DFT results

## 1T-Li2NiO2
the spin-polarised Bethe-Salpeter equation (on G0W0's levels from HSE06) results
energy of the lowest d-d exciton by the Bethe-Salpeter equation: 0.94 eV

## PdNb2O6 (P42/mnm)
the spin-polarised Bethe-Salpeter equation (on G0W0's levels from HSE06) results
energy of the lowest d-d exciton by the Bethe-Salpeter equation: 1.72 eV